DFT results

formula	space group	case	method	remark	result
Ca₂ZnHfS₅	Cmc2₁, no. 36	-	r²SCAN	-	average on-site force constant of Ca 67 N/m; average on-site force constant of Zn 113 N/m; average on-site force constant of Hf 168 N/m; average on-site force constant of S 119 N/m
LaZn₃P₃	P6₃/m, no. 176	-	r²SCAN	has imaginary modes; without LO-TO splitting	top zone-centre optical mode 346 cm-1
GeSb₂Te₄	R3m, no. 160	-	r²SCAN and r²SCAN+rVV10	-	static relative permittivity 96.6
MgCdSi₂As₄	I4̄, no. 82	p-type transport	r²SCAN + SOC	-	300 K Seebeck coefficient when doped to 1e+18 carriers per cubic centimeter 409 uV/K; 300 K Seebeck coefficient when doped to 1e+19 carriers per cubic centimeter 236 uV/K; 300 K Seebeck coefficient when doped to 1e+20 carriers per cubic centimeter 136 uV/K; 300 K Seebeck coefficient when doped to 1e+21 carriers per cubic centimeter 73 uV/K